Simulation summary

Crystal, Space group, System, Functional, Remark, Result
C5H6O2, P21/c, at 4.5 GPa, PET-OMAD-S+D3(BJ) (machine-learned potential), without LO-TO splitting, maximum zone-center phonon frequency (no LO-TO splitting) 3154 cm^-1
tetragonal MnLaNP, #129, ↑↓↑↓ spin stacking of (001) planes, hybrid DFT (HSE06), -, total magnetic moment per atom 0.0 μB per atom